DFT results

According to HSE06 + spin-orbit coupling, In4CuAg3Te8 [P-4, no. 81] has an intrinsic Seebeck coefficient along the a axis at 600 K of -432 μV/K, an intrinsic Seebeck coefficient along the a axis at 900 K of -283 μV/K, a Sc (undoped, 600 K) of -428 μV/K and a Sc (undoped, 900 K) of -283 μV/K. According to r²SCAN+U, FeSnRuO6 [P42nm] has a Ru–O nearest-neighbor distance of 1.95 Å, a Fe–O nearest-neighbor distance of 2.01 Å and a Sn–O nearest-neighbor distance of 2.05 Å.